Within r2SCAN with HSE06 band edges, interstitial O (O_i) in monoclinic indium tantalate is found to have an emission FWHM at 300 K for electron capture in charge state -1 of 0.85 eV.
A Cl dopant on an O site (Cl_O) in rhombohedral Y3ScO6 (R-3, no. 148) (crystallographic site 18f, atomic coordinates (0.03, 0.21, 0.4)) was studied in HSE06, where its emission linewidth at 300 K for hole capture by the 0 charge state equals 0.71 eV.
Within r2SCAN with HSE06 band edges, a Zn-site vacancy (V_Zn) in orthorhombic Dy2ZnS4 (Pnma, no. 62) is found to have an emission FWHM at 300 K for electron capture in charge state -1 of 0.43 eV.
A K dopant on a Si site (K_Si) in alpha-silicon nitride (on the 6c site with fractional coordinates (0.08, 0.51, 0)) was studied in r2SCAN with HSE06 band edges (remark: further charges may be stable), where its emission linewidth at 300 K for hole capture by the -2 charge state equals 0.78 eV.